When an N vacancy near the interface of SiO2 on Si3N4 (model 2) (layer: amorphous Si₃N₄, distance from interface 2: 4.9 Å, bonded atoms: 3 Si) is calculated with HSE06 (remark: one site in one model; a metastable level; not converged with the cell's size; this method missed its lab check; includes rebonding), the optical (vertical) transition level ε_opt(-2→-3) with respect to the valence band maximum of amorphous Si₃N₄ is 4.73 eV, the lattice relaxation energy following the vertical -2 → -3 transition is 1.58 eV, the optical (vertical) transition level ε_opt(-3→-2) with respect to the valence band maximum of amorphous Si₃N₄ is 1.93 eV, the lattice relaxation energy following the vertical -3 → -2 transition is 1.21 eV and the ΔQ = (Σ mi ΔR_i²)^½ between charge states -2 and -3 is 3.8 amu^½ Å.